Calculated properties

Compound	Symmetry	Case	Theory	Remark	Result
tetragonal zirconia	-	Na(Zr)	HSE06	this charge state isn't settled	closest sodium–oxygen distance, charge state +3 2.18 Å; off-centre displacement of the Na atom at charge +3 0.33 Å; closest sodium–oxygen distance, charge state +2 2.20 Å; off-centre displacement of the Na atom at charge +2 0.38 Å; closest sodium–oxygen distance, charge state -1 2.25 Å; off-centre displacement of the Na atom at charge -1 0.07 Å
HfZrO4	Cmmm	interstitial Na	HSE06	this charge state isn't settled	closest sodium–oxygen distance, charge state +1 2.03 Å; closest sodium–oxygen distance, charge state -1 2.04 Å